Simulation summary

HSE predicts that a (101) slab of tetragonal SnGa6 (P4/nbm) (11.8 Å thick layer) (remark: doubtful) has a density of states within about 0.2 eV of the Fermi level of 0.321 states/eV per atom. r²SCAN predicts that monoclinic NiPd3Si4 (Pm) has a density of states within about 0.4 eV of the Fermi level of 0.278 states/eV per atom.